formula & symmetry & system & theory & nearest F–V separation [angstrom] & nearest F–N separation [angstrom] & separation of the fluorine atom from the closest ideal F-neighboring vanadium lattice site [angstrom] \\
\hline
V$_2$N & No. 162 & interstitial fluorine atom (F$_{\mathrm{i}}$), most stable site, F next to 6 V and 8 N & r²SCAN & 2.19 & 2.36 & 2.01 \\